As3 Ga2 Na6 P1 [Cm] / PBEsol (remark: without LO-TO splitting) / maximum zone-center phonon frequency (no LO-TO splitting): 288 1/cm